Calculated properties

GGA-PBEsol predicts that a (101) film of CaCo2As2 (about 7 Å thick (on the ordered crystal's own axes), with Sb for the outermost As) has a density of states within about 0.2 eV of the Fermi energy of 0.783 states/eV per atom.
GGA-PBE predicts that a 2D sheet of Si5GeP6 has a CBM depth below vacuum of 3.98 eV.